First-principles data

According to DFT-r2SCAN, Mn9Co8Al18Ge in C2/m has a bulk modulus K of 108 GPa.
According to DFT-r2SCAN, Ba3Sc(BO3)3 in R-3 has a bulk modulus K of 87 GPa.
At the DFT-r2SCAN level, tetragonal TaIr3Al2 in #123 shows a bulk modulus K of 270 GPa.
At the DFT-r2SCAN level, monoclinic CuTiTe2 in #11 shows a bulk modulus K of 55 GPa.
At the r2SCAN+rVV10 level, rhombohedral In2Te2S in #160 shows a bulk modulus K of 28 GPa.
According to r2SCAN+rVV10, HfSi2O6 in C2/c has a bulk modulus K of 106 GPa.
According to DFT-r2SCAN, orthorhombic TaRhGe in #62 has a bulk modulus K of 236 GPa.
According to DFT-r2SCAN, YScAl in Cmcm has a bulk modulus K of 63 GPa.
According to r2SCAN+U, rhombohedral Zn7Ni8SnO16 in #166 has a bulk modulus K of 190 GPa.
According to DFT-r2SCAN, orthorhombic Sc3NiGe2 in #62 has a bulk modulus K of 95 GPa.
According to r2SCAN+rVV10, K2SiSe3 in P-1 has a bulk modulus K of 19 GPa.
According to DFT-r2SCAN, monoclinic K2TlGdI6 in #5 has a bulk modulus K of 7 GPa.
At the DFT-r2SCAN level, monoclinic Lu2O2(O2) in #12 shows a bulk modulus K of 174 GPa.
At the r2SCAN+rVV10 level, trigonal Tl2SnSb2Te6 in #162 shows a bulk modulus K of 29 GPa.
According to r2SCAN+rVV10, tetragonal ordered Hg0.25Cd0.75Te in #121 has a bulk modulus K of 43 GPa.
According to DFT-PBEsol, triclinic Tm7Ta8VC16 in #2 has a bulk modulus K of 241 GPa.
At the DFT-r2SCAN level, tetragonal MgPd4Au4 in #139 shows a bulk modulus K of 156 GPa.
At the r2SCAN+rVV10 level, rhombohedral Pd15P2 in #148 shows a bulk modulus K of 174 GPa.
At the r2SCAN+U+rVV10 level, rhombohedral Mn3WO6 in #148 shows a bulk modulus K of 140 GPa.
At the DFT-r2SCAN level, tetragonal LaRu2Ge2 in #139 shows a bulk modulus K of 124 GPa.
According to DFT-r2SCAN, rhombohedral InGeTe3 in #148 has a bulk modulus K of 18 GPa.
At the r2SCAN+rVV10 level, monoclinic SrZrGe2O7 in #14 shows a bulk modulus K of 89 GPa.
According to DFT-r2SCAN, tetragonal Ni2Al3 in #139 has a bulk modulus K of 155 GPa.
At the r2SCAN+rVV10 level, monoclinic AgZnGaSe3 in #8 shows a bulk modulus K of 63 GPa.